DFT results

Crystal	Symmetry	Theory	ΔH_f [eV/atom]
BaZn3SnN4	Cm, monoclinic	r²SCAN	-0.25